Computed values

formula & symmetry & theory & result \\
\hline
NiIr4CuGa2 & P4/mmm & r2SCAN & sizes of spin moments (with spin-orbit coupling, Ni) 1.10 μB; sizes of spin moments (with spin-orbit coupling, Ir) 0.23 μB; net spin moment (with spin-orbit coupling) 1.98 μB per formula unit \\
rubidium barium neptunium oxide (RbBa2NpO5) & Immm, no. 71 & r2SCAN & sizes of spin moments (with spin-orbit coupling, Np) 1.70 μB \\
radium manganese phosphide (RaMn2P2) & I4/mmm, no. 139 & r2SCAN & sizes of spin moments (with spin-orbit coupling, Mn) 3.75 μB \\
TiTa2Se2S4 & P3m1, no. 156 & r2SCAN+rVV10 & sizes of spin moments (with spin-orbit coupling, Ta) 0.29 μB; net spin moment (with spin-orbit coupling) 1.28 μB per formula unit \\
CsUH2Br8 & P-1, no. 2 & r2SCAN+rVV10 & sizes of spin moments (with spin-orbit coupling, U) 1.09 μB \\
intermetallic Ni2PdPt5 & P1, no. 1 & r2SCAN & sizes of spin moments (with spin-orbit coupling, Ni) 1.10 μB; sizes of spin moments (with spin-orbit coupling, Pd) 0.19 μB; sizes of spin moments (with spin-orbit coupling, Pt) 0.27 μB; net spin moment (with spin-orbit coupling) 3.58 μB per formula unit \\
cobalt ruthenium tantalum selenide (Co2RuTa4Se12) & C2/m, no. 12 & r2SCAN+rVV10 & sizes of spin moments (with spin-orbit coupling, Ru) 0.88 μB; net spin moment (with spin-orbit coupling) 1.17 μB per formula unit \\
barium manganese tin sulfide (BaMnSnS4) & Fdd2, no. 43 & r2SCAN+rVV10 & sizes of spin moments (with spin-orbit coupling, Mn) 4.17 μB \\
KTlMnBr4 & P21/m & r2SCAN+U+rVV10 & sizes of spin moments (with spin-orbit coupling, Mn) 4.39 μB \\
calcium bismuth manganese oxide (Ca2BiMnO6) & Cmc21, no. 36 & r2SCAN+U & sizes of spin moments (with spin-orbit coupling, Mn) 1.57 μB; net spin moment (with spin-orbit coupling) 2.00 μB per formula unit \\
intermetallic HfMn3Pt12 & P4/mmm, no. 123 & r2SCAN & sizes of spin moments (with spin-orbit coupling, Mn) 4.08 μB; net spin moment (with spin-orbit coupling) 13.67 μB per formula unit \\
FrZnVP6O18 & P1, no. 1 & r2SCAN+U & sizes of spin moments (with spin-orbit coupling, V) 1.57 μB; net spin moment (with spin-orbit coupling) 2.00 μB per formula unit \\
CuMoSbO6 & P42nm, no. 102 & r2SCAN+U & sizes of spin moments (with spin-orbit coupling, Cu) 0.69 μB; sizes of spin moments (with spin-orbit coupling, Mo) 0.55 μB \\
TlBe2PuF8 & P-1 & r2SCAN+U & sizes of spin moments (with spin-orbit coupling, Pu) 4.27 μB; net spin moment (with spin-orbit coupling) 4.86 μB per formula unit \\
uranium palladium arsenide (UPdAs2) & P4/nmm, no. 129 & r2SCAN & sizes of spin moments (with spin-orbit coupling, U) 1.72 μB; sizes of spin moments (with spin-orbit coupling, Pd) 0.23 μB; net spin moment (with spin-orbit coupling) 1.47 μB per formula unit \\
K3Pu(PO4)2 & P21/m, no. 11 & r2SCAN+U & sizes of spin moments (with spin-orbit coupling, Pu) 4.31 μB; net spin moment (with spin-orbit coupling) 4.86 μB per formula unit \\
rubidium plutonium fluoride (RbPuF5) & C2/c, no. 15 & r2SCAN & sizes of spin moments (with spin-orbit coupling, Pu) 3.30 μB; net spin moment (with spin-orbit coupling) 3.85 μB per formula unit \\
Cr2CoIr9 & P4/mmm & r2SCAN & sizes of spin moments (with spin-orbit coupling, Cr) 2.37 μB; sizes of spin moments (with spin-orbit coupling, Co) 1.89 μB; sizes of spin moments (with spin-orbit coupling, Ir) 0.30 μB; net spin moment (with spin-orbit coupling) 0.42 μB per formula unit \\
rubidium barium osmium oxide (Rb2BaOs2O7) & I4/mmm, no. 139 & r2SCAN & sizes of spin moments (with spin-orbit coupling, Os) 0.95 μB \\
potassium protactinium uranium sulfide (K2PaU2S6) & C2/m, no. 12 & r2SCAN+rVV10 & sizes of spin moments (with spin-orbit coupling, Pa) 0.91 μB; sizes of spin moments (with spin-orbit coupling, U) 2.33 μB; net spin moment (with spin-orbit coupling) 6.71 μB per formula unit \\
cesium lithium cerium iodide (Cs2LiCeI6) & Fm-3m, no. 225 & r2SCAN+U & sizes of spin moments (with spin-orbit coupling, Ce) 1.02 μB; net spin moment (with spin-orbit coupling) 0.99 μB per formula unit \\
thallium copper scandium fluoride (TlCuScF6) & C2, no. 5 & r2SCAN & sizes of spin moments (with spin-orbit coupling, Cu) 0.77 μB; net spin moment (with spin-orbit coupling) 1.00 μB per formula unit \\
sodium nickel protactinium telluride (NaNiPaTe3) & P21/m, no. 11 & r2SCAN+rVV10 & sizes of spin moments (with spin-orbit coupling, Ni) 0.10 μB; sizes of spin moments (with spin-orbit coupling, Pa) 0.18 μB; net spin moment (with spin-orbit coupling) 0.12 μB per formula unit \\
manganese platinum selenide (MnPtSe4) & C2/m, no. 12 & r2SCAN+rVV10 & sizes of spin moments (with spin-orbit coupling, Mn) 3.30 μB \\
CsLiReBr6 & P-31c & r2SCAN+rVV10 & sizes of spin moments (with spin-orbit coupling, Re) 1.92 μB \\
CuMg2WO6 & P1 & r2SCAN & sizes of spin moments (with spin-orbit coupling, Cu) 0.63 μB \\
indium tin molybdenum oxide (InSnMoO6) & P42nm, no. 102 & r2SCAN+U & sizes of spin moments (with spin-orbit coupling, Mo) 0.56 μB \\
manganese iron gold nitride (Mn2FeAuN) & P4/mmm, no. 123 & r2SCAN & sizes of spin moments (with spin-orbit coupling, Mn) 3.29 μB; sizes of spin moments (with spin-orbit coupling, Fe) 2.44 μB; net spin moment (with spin-orbit coupling) 9.86 μB per formula unit \\
lithium plutonium oxide (Li2PuO4) & Pnma, no. 62 & r2SCAN & sizes of spin moments (with spin-orbit coupling, Pu) 1.75 μB; net spin moment (with spin-orbit coupling) 1.90 μB per formula unit \\
Mg4MnAu5 & P4/mmm & r2SCAN & sizes of spin moments (with spin-orbit coupling, Mn) 4.22 μB \\
PuCl4F & I4/m, no. 87 & r2SCAN+rVV10 & sizes of spin moments (with spin-orbit coupling, Pu) 2.86 μB \\
Fe4Rh3Ir & Pmmm & r2SCAN & sizes of spin moments (with spin-orbit coupling, Fe) 3.45 μB; sizes of spin moments (with spin-orbit coupling, Rh) 1.15 μB; sizes of spin moments (with spin-orbit coupling, Ir) 0.99 μB; net spin moment (with spin-orbit coupling) 17.84 μB per formula unit \\